{"compound": "Y2S3", "space_group": "R-3c", "method": "r²SCAN", "mean surface energy of the equilibrium morphology [J/m^2]": 0.59, "fractional area of the dominant set of symmetry-equivalent faces on the Wulff polyhedron [%]": 63, "flatness of the equilibrium crystal habit": 1.56, "elongation of the equilibrium crystal habit": 1, "Wulff shape sphericity Ψ": 0.84, "energy of formation for a particle 5 nanometres in size [eV atom⁻¹]": -2.255}
{"compound": "GaVO4", "space_group": "P42/nmc", "method": "r²SCAN", "mean surface energy of the equilibrium morphology [J/m^2]": 0.58, "fractional area of the dominant set of symmetry-equivalent faces on the Wulff polyhedron [%]": 67, "flatness of the equilibrium crystal habit": 1, "elongation of the equilibrium crystal habit": 1.95, "Wulff shape sphericity Ψ": 0.83, "energy of formation for a particle 5 nanometres in size [eV atom⁻¹]": -2.238}
{"compound": "PbBiAl2O5F", "space_group": "P42/m", "method": "r²SCAN", "mean surface energy of the equilibrium morphology [J/m^2]": 0.46, "fractional area of the dominant set of symmetry-equivalent faces on the Wulff polyhedron [%]": 77, "flatness of the equilibrium crystal habit": 1, "elongation of the equilibrium crystal habit": 2.22, "Wulff shape sphericity Ψ": 0.80, "energy of formation for a particle 5 nanometres in size [eV atom⁻¹]": -2.363}
{"compound": "Ti2SnO6", "space_group": "P321", "method": "r²SCAN", "mean surface energy of the equilibrium morphology [J/m^2]": 1.18, "fractional area of the dominant set of symmetry-equivalent faces on the Wulff polyhedron [%]": 66, "flatness of the equilibrium crystal habit": 1.09, "elongation of the equilibrium crystal habit": 1, "Wulff shape sphericity Ψ": 0.94, "energy of formation for a particle 5 nanometres in size [eV atom⁻¹]": -2.710}
{"compound": "CsLiZn10Al2", "space_group": "I4/m", "method": "r2SCAN+rVV10", "mean surface energy of the equilibrium morphology [J/m^2]": 0.86, "flatness of the equilibrium crystal habit": 1, "elongation of the equilibrium crystal habit": 1.06, "Wulff shape sphericity Ψ": 0.96, "energy of formation for a particle 5 nanometres in size [eV atom⁻¹]": 0.060}
{"compound": "Ba2Zr2Al7Bi", "space_group": "P-3m1", "method": "r²SCAN", "mean surface energy of the equilibrium morphology [J/m^2]": 0.74, "fractional area of the dominant set of symmetry-equivalent faces on the Wulff polyhedron [%]": 38, "flatness of the equilibrium crystal habit": 1.85, "elongation of the equilibrium crystal habit": 1, "Wulff shape sphericity Ψ": 0.88, "energy of formation for a particle 5 nanometres in size [eV atom⁻¹]": -0.342}
{"compound": "SrBi2O4", "space_group": "C2/m", "method": "r2SCAN+rVV10", "mean surface energy of the equilibrium morphology [J/m^2]": 0.34, "fractional area of the dominant set of symmetry-equivalent faces on the Wulff polyhedron [%]": 54, "flatness of the equilibrium crystal habit": 2.29, "elongation of the equilibrium crystal habit": 1.5, "Wulff shape sphericity Ψ": 0.75, "energy of formation for a particle 5 nanometres in size [eV atom⁻¹]": -1.844}
{"compound": "Li5Be2Mo8Si14N32", "space_group": "P-3m1", "method": "r2SCAN+rVV10", "mean surface energy of the equilibrium morphology [J/m^2]": 0.94, "fractional area of the dominant set of symmetry-equivalent faces on the Wulff polyhedron [%]": 78, "flatness of the equilibrium crystal habit": 6.52, "elongation of the equilibrium crystal habit": 1, "Wulff shape sphericity Ψ": 0.54, "energy of formation for a particle 5 nanometres in size [eV atom⁻¹]": -1.027}
{"compound": "Cu3Se2S", "space_group": "P63/mmc", "method": "r2SCAN+rVV10", "remark": "with most of the surface rearranged", "mean surface energy of the equilibrium morphology [J/m^2]": 0.58, "flatness of the equilibrium crystal habit": 1, "elongation of the equilibrium crystal habit": 1.26, "Wulff shape sphericity Ψ": 0.94, "energy of formation for a particle 5 nanometres in size [eV atom⁻¹]": -0.141}
{"compound": "Zr4TlB7", "space_group": "P-6m2", "method": "r²SCAN", "mean surface energy of the equilibrium morphology [J/m^2]": 0.92, "fractional area of the dominant set of symmetry-equivalent faces on the Wulff polyhedron [%]": 77, "elongation of the equilibrium crystal habit": 1}
{"compound": "GeS2", "space_group": "P42/nmc", "method": "rev-vdW-DF2", "mean surface energy of the equilibrium morphology [J/m^2]": 0.29, "fractional area of the dominant set of symmetry-equivalent faces on the Wulff polyhedron [%]": 57, "flatness of the equilibrium crystal habit": 2.76, "elongation of the equilibrium crystal habit": 1, "Wulff shape sphericity Ψ": 0.76, "energy of formation for a particle 5 nanometres in size [eV atom⁻¹]": -0.257}
{"compound": "ZrSn3O8", "space_group": "P21212", "method": "GGA-PBEsol", "mean surface energy of the equilibrium morphology [J/m^2]": 1.34, "fractional area of the dominant set of symmetry-equivalent faces on the Wulff polyhedron [%]": 51, "flatness of the equilibrium crystal habit": 1.11, "elongation of the equilibrium crystal habit": 1.02, "Wulff shape sphericity Ψ": 0.94, "energy of formation for a particle 5 nanometres in size [eV atom⁻¹]": -2.010}
{"compound": "Sn", "space_group": "P43212", "method": "r2SCAN+rVV10", "mean surface energy of the equilibrium morphology [J/m^2]": 0.65, "flatness of the equilibrium crystal habit": 1.16, "elongation of the equilibrium crystal habit": 1, "Wulff shape sphericity Ψ": 0.93, "energy of formation for a particle 5 nanometres in size [eV atom⁻¹]": 0.219, "lab value": "Sn (I41/amd): mean surface energy = 0.673 J/m² (at melting point, in vacuum, zero creep)"}
{"compound": "KLaBe2Si2", "space_group": "P-3m1", "system": "face: (0 0 1)", "method": "r²SCAN", "mean surface energy of the equilibrium morphology [J/m^2]": 0.69, "fractional area of the dominant set of symmetry-equivalent faces on the Wulff polyhedron [%]": 41, "flatness of the equilibrium crystal habit": 1.35, "elongation of the equilibrium crystal habit": 1, "Wulff shape sphericity Ψ": 0.92, "energy of formation for a particle 5 nanometres in size [eV atom⁻¹]": -0.083}
{"compound": "Zn2Al", "space_group": "P-3m1", "system": "face: (0 0 1)", "method": "r2SCAN+rVV10", "mean surface energy of the equilibrium morphology [J/m^2]": 0.92, "flatness of the equilibrium crystal habit": 1, "elongation of the equilibrium crystal habit": 1.05, "Wulff shape sphericity Ψ": 0.90, "energy of formation for a particle 5 nanometres in size [eV atom⁻¹]": 0.138, "area fraction of {0001} facets in the Wulff shape [%]": 20}
{"compound": "V2W3Hg", "space_group": "P4/nmm", "method": "r²SCAN", "mean surface energy of the equilibrium morphology [J/m^2]": 1.23, "fractional area of the dominant set of symmetry-equivalent faces on the Wulff polyhedron [%]": 68, "flatness of the equilibrium crystal habit": 4.21, "elongation of the equilibrium crystal habit": 1, "Wulff shape sphericity Ψ": 0.66, "energy of formation for a particle 5 nanometres in size [eV atom⁻¹]": 0.253}